tetragonal Zr₂MoSi₂ in P4/mbm, tetragonal by r²SCAN -> formation energy from the elements -0.84 eV atom⁻¹
monoclinic BiIn₂O₅ in C2/c, monoclinic by r²SCAN -> formation energy from the elements -1.47 eV atom⁻¹
trigonal MgSn₅Si₄Se₁₂ in P312, trigonal by r2SCAN+rVV10 -> formation energy from the elements -0.49 eV atom⁻¹
Bi3ScS6 in Ia-3 by r2SCAN+rVV10 -> formation energy from the elements -0.84 eV atom⁻¹
triclinic GeC₁₁F₂₄ in P1, triclinic by rev-vdW-DF2 -> formation energy from the elements -1.22 eV atom⁻¹
RbCa2Au4 in Immm by r²SCAN -> formation energy from the elements -0.62 eV atom⁻¹
K3Bi2(AsO4)3 in C2/c by r²SCAN -> formation energy from the elements -1.67 eV atom⁻¹
triclinic Mg₄Sc₅In₃S₁₆ in P1, triclinic by r2SCAN+rVV10 -> formation energy from the elements -1.68 eV atom⁻¹